Computed values

r2SCAN ΔSCF on r2SCAN+rVV10 geometries gives an F atom (in FN; bonded to N) of reacted NF3 (split into FN (on As and Ga) and 2 × F (on Ga)) on clean GaAs(110) slab (coverage 0.74 per nm²) (remark: not checked against measurements; other products may be lower; less sure, as electrons probably drifted into a level that the hole pulls down) a F 1s core-level shift (CLS) from the line of F bound to N in gas-phase NF3 of -4.79 eV and a final-state term of ΔBE(F 1s) vs. gas-phase NF3 (reference F bonded to N) of -3.64 eV.
PBEsol ΔSCF on r2SCAN geometries gives F at the O position paired with F at the O position in cubic Sc2O3 in Ia-3, No. 206 (charge -2, atom: F with 3 Sc at 2.04 to 2.19 Å, 1 F at 2.38 Å and 2 O at 2.59 to 2.64 Å, part of the defect) (remark: such values missed their lab check, which had only other elements) a ΔE_B(F 1s) relative to F_O (q = +1) of -1.29 eV.